Calculated properties

## (110) AgZn4 surface (Immm), thickness t = 9.2 Å
DFT-r2SCAN results
remark: doubtful: the cells may differ in a second way, such as a distortion that only some of them made, so their differences needn't come from the stated change
surface energy: 0.54 J/m²

## (110) TiMnFePt surface (F-43m), thickness t = 4.2 Å
PET-OMat-S (machine-learned potential) results
surface energy: 1.87 J/m²

## (110) ordered Ba0.5Sr0.5Al surface (Cmcm), thickness t = 8.8 Å
rev-vdW-DF2 results
remark: doubtful: it includes the strain energy of another functional's geometry
surface energy: 0.71 J/m²

## (001) Mo4AlS8 surface (I-4m2), thickness t = 9.7 Å
DFT (LDA) results
remark: doubtful: it includes the strain energy of another functional's geometry
surface energy: 0.70 J/m²

## (110) MoIr2Al surface (P4/mmm), thickness t = 4.0 Å
PET-OMAD-S (machine-learned potential) results
surface energy: 2.83 J/m²

## (110) CaNiIn4 surface (Cmcm), thickness t = 12.7 Å
DFT-r2SCAN results
surface energy: 0.87 J/m²

## (101) YScCu surface (P4/nmm), thickness t = 11.1 Å
PET-OMAD-S (machine-learned potential) results
surface energy: 1.22 J/m²

## Hg2STe (I-42d), (110) surface, 4.4 Å film
mBEEF results
remark: doubtful: it includes the strain energy of another functional's geometry
surface energy: 0.07 J/m²

## (100) Hf2NiSi2 surface (P4/mbm), thickness t = 6.1 Å
DFT-HSE06 results
remark: doubtful: it includes the strain energy of another functional's geometry
surface energy: 2.11 J/m²

## YIn6 (P4/nbm), (100) surface, 9.8 Å film
DFT (LDA) results
remark: doubtful: it includes the strain energy of another functional's geometry
surface energy: 0.82 J/m²

## (11-20) CuO2Br surface (R-3m), thickness t = 4.7 Å
MACE-MPA-0 (machine-learned potential) results
surface energy: 0.28 J/m²

## Cs2PdTe2 (Immm), (010) surface, 16.4 Å film
SevenNet-0 (machine-learned potential) results
surface energy: 0.17 J/m²